Computed values

Crystal & Case & Theory & Remark & XPS chemical shift ΔE_b of the In 3d level relative to its mean in the defect-free film [eV] \\
\hline
In-Ga-Zn oxide (amorphous, 3:2:1 metal atomic ratio) & In atom (with a share of the trapped electrons; neighbours O at 2.17, 2.18, 2.18 and 2.33 Å; nearest metal Ga at 2.68 Å; 1.81 Å from the defect) at an O vacancy (charge 0; the missing O was bonded to 1 In, 2 Ga and 1 Zn; nearest metals Ga at 1.8 Å, In at 1.8 Å, Zn at 2.5 Å, Ga at 2.5 Å and Ga at 3.5 Å) & HSE06 ΔSCF on r2SCAN geometries & not checked against measurements; a learned potential made the glass & -0.09 \\